gas-phase dissociation Mg(OMe)2 → Mg(OMe) + OCH3 / B2GP-PLYP-D3(BJ)//ωB97X-D3(BJ) (remark: not checked against measurements) / bond dissociation energy at 0 K 4.04 eV
Ruddlesden-Popper phase Sr3Ti2O7 with 2 La-for-Sr and 2 Al-for-Ti substitutions per 2 formula units, lowest arrangement found, stress-free, space group Cmcm, the ideal Ruddlesden-Popper cell's axes a ≤ b, single domain at 0 K and fixed strain / r2SCAN+rVV10 with PBEsol's Born charges and ε∞ (remark: this method missed its lab check) / average static dielectric constant 26.8 / static relative permittivity along the a axis 30.8 / static dielectric constant along b 30.8 / c-axis static dielectric constant 18.6